Computed values

We ran ωB97M-V//ωB97X-D3(BJ) on ReO⁺ formation from gaseous ReOCl⁺ by neutral loss of Cl (remark: not checked against measurements; a ground state's spin is unsure) and found that its fragmentation energy at 0 K is 4.26 eV.
We ran r²SCAN on F occupying the oxygen site in underdense a-InGaZnO4 (ρ = 4.75 g cm⁻³) (in place of an O atom that had two Ga neighbors at 1.83 and 1.85 Å and one Zn neighbor at 1.90 Å) (remark: a learned potential made the glass; not checked against measurements; one site in one model) and found that its energy of the oxygen vacancy filling reaction with half a molecule of F2 (defect charge 0 unfilled and +1 filled, Fermi level at the conduction band minimum, negative if favoured) is -4.66 eV and its energy of the oxygen vacancy filling reaction with half a molecule of F2 (defect charge +2 unfilled and +1 filled, Fermi level at the conduction band minimum, negative if favoured) is -4.95 eV.
We ran HSE06 on r²SCAN geometries on an O atom (bonded to 2 In and 1 Ga; to 2 In and 2 Ga without the defect; 2.89 Å from the defect) at interstitial H (charge +1; as a hydroxyl; nearest metals Ga at 2.4 Å, Ga at 2.5 Å, In at 2.7 Å, Ga at 2.8 Å and Ga at 3.0 Å) in amorphous In-Ga-O with In:Ga = 1:5 (remark: such values missed their lab check; a learned potential made the glass) and found that its nuclear quadrupole coupling constant C_Q of ¹⁷O is 4.19 MHz.
We ran HSE06 ΔSCF on r²SCAN geometries on the nearest metal to an H on metal at an O vacancy holding two H (charge 0) in amorphous In2O3 (a-In2O3) (remark: not checked against measurements; a learned potential made the glass; some sites aren't minima in HSE06; some sites include a lasting rearrangement of the glass) and found that its In 3d binding energy minus its mean value in the defect-free film (averaged over 8 In sites) is 0.20 eV, its In 3d BE shift vs. the defect-free film's In mean (lowest of 8 In sites) is -0.35 eV, its In 3d BE shift vs. the defect-free film's In mean (highest of 8 sites occupied by In) is 0.57 eV and its In 3d ΔBE spread (1σ over the 8 selected sites that are In) is 0.29 eV.
We ran r²SCAN-D4//rev-vdW-DF2 on gaseous YC12H42N3Si6 in the saturated vapor over solid Y2(C4H14NSi2)6 (C4H14NSi2 has SMILES C[SiH](C)[N-][SiH](C)C) (molecular crystal, space group P-1, 2 formula units per primitive cell) (remark: the same calculation in rev-vdW-DF2 missed its lab check on differences between like compounds; melting and decomposition are ignored; this method overstates metal-organics' vapor pressures, on average over tenfold) and found that its molar fraction at a saturation vapour pressure of 1 Torr is 1.
We ran rev-vdW-DF2 on an ordered monolayer of the thiol C12H10S (R-SH → RS* + ½ H2, R = biphenyl-4-yl) on bare TiN(100) surface (areal density 3.74 nm⁻², 1-molecule supercell) (remark: this kind of calculation missed its lab check) and found that its SAM thickness (uncoated surface's top atom to molecules' top atom, H atoms excluded) is 8.7 Å.
When AlN in the wurtzite structure with 12.5% Mg and 12.5% Zr cation substitution in the form of all-dopant cation columns along the c direction (Al36Mg6Zr6N48 cell at its equilibrium lattice parameters) is calculated with HSE, the static dielectric constant perpendicular to c at fixed strain is 8.74 and the ε_33^S (static) is 12.29.
We ran rev-vdW-DF2 on the reaction MoO2(CH3)Cl* → MoO2Cl* + CH3* on Mo(321) (remark: this method puts whole depositions too far uphill) and found that its surface reaction energy ΔE, each adsorbate in its own cell is -0.64 eV.
We ran r²SCAN+rVV10 on a surface Al atom (bonded to 6 O; 1.5 Å below the surface's top heavy atom; one of 5 alike) of hydroxylated α-Al2O3(1-102), with 4.1 terminal OH and 4.1 bridging OH per nm² and found that its length of the shortest aluminum–oxygen bond is 1.79 Å and its maximum Al–O bond length is 2.13 Å.
We ran harmonic transition-state theory on RPBE//rev-vdW-DF2 on the surface reaction ScCp2Cl(ads) + AlH(CH3)2(ads) → ScCp2(ads) + AlH(CH3)2Cl(ads) on Al/Sc-terminated Al3Sc(111) (remark: the path may rise further; only an estimate, as no saddle converged; further bonds break past the saddle) and found that its lg(k_f/s⁻¹) at 200 °C, site-normalised, unit coverages is 1.3, its lg(k_f/s⁻¹) at 300 °C, site-normalised, unit coverages is 3.3, its lg(k_f/s⁻¹) at 400 °C, site-normalised, unit coverages is 4.7 and its log10 k_b (s⁻¹ per site, unit coverages) at 300 °C is 7.3.
We ran transition-state theory on optB88-vdW//r²SCAN+rVV10 on the reaction O-H* + HfCl4 → O-HfCl3* + HCl at a full inhibitor layer of butyl(dimethylamino)dimethylsilane (bound by SiMe2(nBu)(NMe2) + H* → SiC6H15* + C2H7N; 2.1 per nm²) on amorphous SiO2 with 4.1 OH per nm² (1.45 nm² cell, gas at 10 Pa) (remark: not checked against measurements; an unconfirmed saddle; one patch of a glass that a learned potential made; the separated products may be too high; the slab has a lower form; with estimated vibrations) and found that its log10 of the net rate per site in s⁻¹ at 150 °C, ignoring competing reactions is 0.8, its log10 of the net rate per site in s⁻¹ at 250 °C, ignoring competing reactions is 0.6 and its log10 of the net rate per site in s⁻¹ at 350 °C, ignoring competing reactions is 0.4.
We ran r²SCAN+rVV10 with HSE06 band edges on tantalum at an interstitial site in rhombohedral diantimony tritelluride [R-3m, No. 166] (remark: an unsure finite-size correction; a lower state may be missing; spin-orbit coupling matters here, and is left out; less sure for a partly filled d or f shell; a charge may not be stable; this method missed its lab check) and found that its acceptor ionization energy (0/−1) is 0.39 eV and its E_CBM - E(0/−1) is 0.04 eV.